DD-PBE0 on HSE06 geometries predicts that Cu on Ga's site in wurtzite GaN in P63mc (charge 0, spin 1, about Cs symmetry, nucleus: Ga with 4 N at 1.94 to 1.96 Å, 3.18 Å from the atom with the most spin) (remark: the isotropic part lacks core polarization) has an isotropic ⁶⁹Ga hyperfine coupling a of -18.2 MHz and an axial ⁶⁹Ga hyperfine coupling b (A∥ = a + 2b) of 1.59 MHz.